## Pb$_{2}$AcKSe$_{4}$ (I4/mmm)
r2SCAN results
volume per atom: 31.2 Å^3/atom

## CuAgRuTa (Pmmm)
HSE06 results
theoretical E$_{gap}$: 0.00 eV

## CdZn$_{2}$Te$_{3}$ (Cmc2$_{1}$)
r2SCAN results
volume per atom: 30.6 Å^3/atom

## ScGaAlN3 (I4mm), -1.6% uniaxial strain along [001]
r2SCAN results
remark: doubtful: two programs disagree under PBEsol
maximum distance from Ga to its first-shell neighbors: 2.174 Å